Calculations on bct Si in I4/mmm (at 2 GPa) with optB88-vdW yield a theoretical band gap of 0.3 eV. In experiments on Si (phase not stated) at ambient pressure, the band gap is 1.1 eV (indirect, bulk).
With DFT-PBEsol, we obtain for KIn<sub>3</sub>F<sub>4</sub> in Pm, no. 6 a theoretical band gap of 1.3 eV.